[r²SCAN] an O vacancy with 2 N in place of 2 O beside it near the interface of Al2O3 on As-terminated In0.5Ga0.5As(001), 1.0 Å into the amorphous Al2O3 from interface 1, the upper As-terminated (001) face of In0.5Ga0.5As against Al2O3 (remark: one site in one model; one charge is only metastable; includes a wider rearrangement of the stack; its depth differs with its charge; the same calculation in HSE06 missed its lab check): thermodynamic charge transition level ε(0/-1) referenced to the In0.5Ga0.5As valence band maximum = 2.05 eV